Relaxed structures from a DFT study of Zn2SnO4 (P4122) with Sb on 6.25% of the Sn sites (7.7×10²⁰ cm⁻³); periodic array of neutral dopants, at the undoped r2SCAN lattice

They can include metastable forms, forms that only their symmetry keeps from distorting, and reference structures, such as a clean host or a free molecule. Many lattices were held, and may come from another functional.

A doped cell (64 O, 1 Sb, 15 Sn and 32 Zn atoms), relaxed in r2SCAN on the undoped crystal's lattice:
112
Lattice="6.133 6.133 8.6148 6.133 -6.133 -8.6148 -6.133 6.133 -8.6148" pbc="T T T"
Zn 1.525 1.556 -13.984
O 1.565 -0.058 -12.871
O 2.926 -1.574 -10.85
Zn 1.378 0.001 -10.768
Sn 1.427 3.065 -10.767
O 0.054 1.563 -10.715
O 2.923 1.575 -10.687
Zn 4.565 -1.553 -9.685
Zn -1.567 4.556 -9.713
Zn 4.567 4.566 -9.69
O 1.563 0.058 -8.672
O 1.574 2.924 -8.696
Zn 6.108 -4.757 -8.618
O 4.57 0.058 -8.557
Zn 0.001 1.378 -8.617
Sn 3.066 1.43 -8.615
Zn 6.132 1.378 -8.613
O 4.564 -3.211 -8.537
O -1.578 2.936 -8.533
O 4.559 2.924 -8.533
Zn 1.568 -1.553 -7.545
Zn 1.565 4.566 -7.539
O 6.075 -4.57 -6.532
Sn 4.698 -3.066 -6.462
Zn 4.755 0.001 -6.462
O -0.056 1.564 -6.519
O 3.21 1.575 -6.543
O 6.079 1.563 -6.515
Sn -1.426 3.065 -6.46
Sn 4.706 3.065 -6.462
Zn 4.748 6.131 -6.459
O 3.207 -1.574 -6.38
O 6.076 -1.568 -6.408
O -2.914 4.571 -6.381
O -0.058 4.574 -6.415
O 3.21 4.556 -6.379
O 6.079 4.573 -6.411
Zn -1.367 6.124 -6.444
Zn 1.561 1.554 -5.396
Zn 7.692 1.557 -5.384
Zn 1.558 7.689 -5.384
O 4.556 -2.926 -4.389
O 4.568 -0.058 -4.359
O -1.568 3.209 -4.386
O 4.558 3.204 -4.386
O -1.567 6.083 -4.368
O 4.57 6.074 -4.361
Sn 3.065 -1.431 -4.311
Zn 6.132 -1.38 -4.307
Sn 9.199 -1.431 -4.304
O 7.696 -0.059 -4.253
Sn -3.065 4.702 -4.304
Sn 3.067 4.702 -4.311
Zn -0.003 4.756 -4.307
Zn 6.134 4.753 -4.308
O 1.559 6.072 -4.253
O 7.708 -2.929 -4.228
O 1.567 -0.05 -4.246
O 1.581 3.196 -4.222
O 7.71 3.207 -4.225
Zn 4.608 1.556 -3.245
Zn -1.561 7.687 -3.219
Zn 4.574 7.69 -3.231
O 2.914 -1.562 -2.233
O 6.187 -1.56 -2.204
O 9.056 -1.577 -2.236
Zn 1.367 -0.009 -2.171
Zn 7.518 -0.002 -2.156
Sn 1.421 3.076 -2.164
Sn 7.568 3.066 -2.153
O 2.921 4.548 -2.235
O 0.054 4.569 -2.198
O 6.19 4.565 -2.207
Zn 1.376 6.139 -2.155
Sn 1.426 9.198 -2.155
O 0.072 1.56 -2.084
O 6.191 1.563 -2.083
O 9.063 1.574 -2.071
O 0.056 7.697 -2.096
O 2.925 7.711 -2.072
O 2.955 1.575 -2.009
Zn 4.573 4.601 -1.098
O 7.694 0.052 -0.052
O 1.631 2.9 -0.071
O 7.702 2.922 -0.078
O 1.566 6.188 -0.057
O 1.578 9.069 -0.082
O 1.622 0.101 -0.031
O 4.511 0.101 0.031
Sb 3.066 1.45 0
Zn 6.158 1.376 0.003
Sn 9.199 1.426 0
Sn 3.066 7.568 0
O 10.705 0.052 0.052
O 4.502 2.9 0.071
O 4.567 6.188 0.057
Zn 1.56 4.601 1.098
Zn 1.567 10.689 1.098
O 3.178 1.575 2.009
O 6.061 1.56 2.084
O 9.336 1.574 2.071
O 3.208 7.711 2.072
Sn 4.712 3.076 2.164
O 3.212 4.548 2.235
O 6.079 4.569 2.198
Zn 4.757 6.139 2.155
O 4.552 3.196 4.222
Zn 6.136 4.756 4.307
O 4.574 6.072 4.253
O 7.701 3.209 4.386
Zn 4.575 7.689 5.384
O 6.191 4.574 6.415
